compound & space group & system & theory & remark & formation energy relative to that of interstitial O next to a vacancy of Al [eV] \\
\hline
PtAl$_2$ & Fm-3m & O at a vacancy of Pt near Pt on Al's site & PBEsol & not checked against measurements & -1.14 \\